Calculated properties

formula	case	functional	remark	quadrupole coupling C_Q of ⁶⁷Zn [MHz]
reduced-density amorphous InGaZnO4 (ρ = 5.24 g cm⁻³)	Zn atom (bonded to 4 O at 1.96 to 2.14 Å), melt-quench model no. 5, without defects	LAK on r²SCAN geometries	such values missed their lab check; a learned potential made the glass	18.8